Crystal; Symmetry; System; Theory; Remark; Result; experimental value
hexagonal MoSi2; -; C interstitial (C_i); r2SCAN with HSE06 band edges; "an unsure finite-size correction; a lower state may be missing; a charge may not be stable; this method missed its lab check"; "(0/2-) charge transition level above the VBM 0.22 eV; (0/2-) charge transition level below the CBM 0.31 eV"; -
monoclinic HfO2; P21/c; S on O's site, on the O site with 3 Hf neighbours at a mean 2.08 Å, net spin 0 μB at charge +4 and 1 μB at charge +3, in a metastable form at charge +3; DFT (r2SCAN); "it has rearranged away from the named sites; the same atoms are lower as another defect; one charge is never the lowest (negative U); this method missed its lab check"; "(4+/3+) charge transition level above the VBM 1.10 eV; (4+/3+) charge transition level below the CBM 3.49 eV"; -
vacancy at a Se site in free-standing monolayer puckered SnSe; -; -; hybrid DFT (HSE06); such values missed their lab check; "(+/0) charge transition level above the VBM 0.49 eV; (+/0) charge transition level below the CBM 1.11 eV; vacuum-referenced (+1/0) charge transition level -4.29 eV"; -
monoclinic As2Te3; -; C interstitial (C_i); r2SCAN+rVV10 with HSE06 band edges; "a charge may not be stable; a lower state may be missing; spin-orbit coupling matters here, and is left out; this method missed its lab check"; "(4+/2+) charge transition level above the VBM 0.09 eV; (4+/2+) charge transition level below the CBM 0.67 eV; (2+/+) charge transition level above the VBM 0.29 eV; (2+/+) charge transition level below the CBM 0.47 eV"; -
quartz (SiO2); No. 154; oxygen–silicon divacancy (V_O–V_Si), μ_tot(q = +2) = 0 μB, μ_tot(q = +1) = 1 μB, q = +1 in a metastable atomic configuration; HISS; "one charge is never the lowest (negative U); this method missed its lab check"; "(2+/+) charge transition level above the VBM 4.18 eV; (2+/+) charge transition level below the CBM 4.80 eV"; -
free-standing single layer of 1T-PtSe2 with one adsorbed titanium atom; -; -; rev-vdW-DF2; "the same atoms are lower as another defect; such values missed their lab check"; "(+/0) charge transition level above the VBM 0.03 eV; (+/0) charge transition level below the CBM 1.27 eV; vacuum-referenced (+1/0) charge transition level -5.83 eV; (0/-) charge transition level above the VBM 1.92 eV; (0/-) charge transition level below the CBM -0.62 eV; vacuum-referenced (0/-1) charge transition level -3.94 eV"; -
an extra Ga atom in organosilicate glass (SiCOH) with one methyl group to each Si; -; mean over cells' lowest sites; PBEsol on r2SCAN geometries; "not checked against measurements; the glass is a bond-switching model"; (+/0) charge transition level above the VBM 3.84 eV; -
rutile MgF2; -; F-site S (S_F); G0W0@r2SCAN + r2SCAN relaxation energies; "the host's gap may be too narrow; not converged with the cell's size; not checked against measurements"; (0/-) charge transition level above the VBM 7.63 eV; -
h-BN; -; N-site H (H_N); r2SCAN+rVV10 with HSE06 band edges; the host's gap may be too narrow; "(2+/0) charge transition level above the VBM 1.40 eV; (2+/0) charge transition level below the CBM 4.11 eV; (0/-) charge transition level above the VBM 4.91 eV; (0/-) charge transition level below the CBM 0.60 eV"; -
zincblende SiGe; -; Si-site Cr (Cr_Si), alloy with ordered site occupancies, energetically preferred defect structure taken separately for each charge; DFT (r2SCAN); not checked against measurements; "(0/-) charge transition level above the VBM 0.60 eV; shift per unit pressure of the (0/-1) defect level measured from the valence band edge, ET − EV 3 meV/GPa; rate of change with pressure of EC − ET for the (0/-1) level -21 meV/GPa"; -
GaAs; -; As-site S (S_As); r2SCAN with HSE06 band edges + a hydrogenic model with r2SCAN's band mass; "spin-orbit coupling matters here, and is left out; this method missed its lab check"; "(+/0) charge transition level above the VBM 1.35 eV; (+/0) charge transition level below the CBM 0.01 eV"; "GaAs (F-43m): defect level below the conduction band = 5.87 meV (for S, donor); GaAs (zincblende, F-43m): defect level below the conduction band = 0.00589 eV (for S, donor)"
β-Ga2O3; No. 12; Ga-site Fe (Fe_Ga), on Ga bonded to 6 O at 2.00 Å on average, magnetization 4 μB per cell at charge +1 and 5 μB per cell at charge 0; DD-r2SCAN; the spin is unsure; "(+/0) charge transition level above the VBM 0.89 eV; (+/0) charge transition level below the CBM 4.65 eV"; -
FeSi-type RuSi; No. 198; C interstitial (C_i); DD-RSH-CAM; "an unsure finite-size correction; a lower state may be missing; spin-orbit coupling matters here, and is left out; a charge may not be stable; this method missed its lab check"; "(2+/0) charge transition level above the VBM 0.09 eV; (2+/0) charge transition level below the CBM 0.37 eV"; -
Fe on Mo's site in free-standing monolayer 2H-MoTe2; -; -; r2SCAN+rVV10; such values missed their lab check; "(2+/+) charge transition level above the VBM -0.48 eV; (2+/+) charge transition level below the CBM 1.65 eV; vacuum-referenced (+2/+1) charge transition level -5.55 eV; (+/0) charge transition level above the VBM 0.15 eV; (+/0) charge transition level below the CBM 1.03 eV; vacuum-referenced (+1/0) charge transition level -4.93 eV"; -
ferroelectric LiTaO3; R3c; Cl on O's site; DD-RSH-CAM; this method missed its lab check; "(+/0) charge transition level above the VBM 5.87 eV; (+/0) charge transition level below the CBM 0.75 eV"; -
α-Si3N4; -; Si-site Pd (Pd_Si), Wyckoff 6c, CN = 4 (N), d_avg = 1.74 Å; DD-RSH-CAM; less sure for a partly filled d or f shell; "(2-/3-) charge transition level above the VBM 5.28 eV; (2-/3-) charge transition level below the CBM 1.97 eV; (3-/4-) charge transition level above the VBM 5.57 eV; (3-/4-) charge transition level below the CBM 1.68 eV"; -